Simulation summary

Within hybrid DFT (HSE06), Tc on the Ti site (Tc_Ti) in antiferrodistortive TiSrO3 (charge +1, spin 1, about C1 symmetry, nucleus: Tc with 6 O at 1.89 to 2.01 Å, part of the defect and with the most spin) (remark: not checked against measurements; some of the distortion may be the host's own) is found to have an eQV_zz/h for the technetium-99 nucleus of 24.9 MHz and a nuclear quadrupole coupling asymmetry η of 0.01.